| crystal | symmetry | functional | remark | result |
|---|---|---|---|---|
| Bi3SbSe2Te4 | R3m | r2SCAN+D3(BJ) | - | V/N 32.2 Å³/atom |
| CuPtBaGe2 | I-4m2 | HSE06 hybrid DFT | - | V/N 21.2 Å³/atom |
| Y6MoO12 | R-3 | r2SCAN meta-GGA | - | calculated smallest direct gap 2.702 eV |
| Pt3Hf2 | I4/mmm | HSE06 hybrid DFT | without LO-TO splitting | highest phonon wavenumber at q = 0 (without LO–TO splitting) 176 1/cm |